Computed values

r2SCAN with semicore states run on InGaZnO4 in the amorphous state, O atom (bonded to 3 Ga and 1 Zn at 1.91 to 2.06 Å), quenched structure 2, no defects (remark: such values missed their lab check; a learned potential made the glass) finished: ¹⁷O quadrupolar coupling constant C_Q = -2.86 MHz